Task: estimate the HISS result for tin on the zinc site near the interface of a-Al2O3 on a-InGaZn4O7 (d = 1.4 Å from interface 2 into a-InGaZn4O7, local coordination 4 × O) (remark: one site in one model; the glass itself may hold the carrier; includes a wider rearrangement of the stack; not converged with the cell's size; the same calculation in HSE06 missed its lab check).
Answer: E(+2/0) − E_V, with E_V of amorphous InGaZn4O7 2.83 eV

Q: What does TASK give for zinc on the hafnium site near the interface of a-HfO2 on a-InGaZn4O7 (d = 1.9 Å from interface 2 into a-HfO2, local coordination 8 × O) (remark: one site in one model; a metastable level in HSE06; includes a wider rearrangement of the stack; a charge may be bound only by the small cell; the same calculation in HSE06 missed its lab check)?
A: The E(-1/-2) − E_V, with E_V of amorphous InGaZn4O7 is 0.34 eV.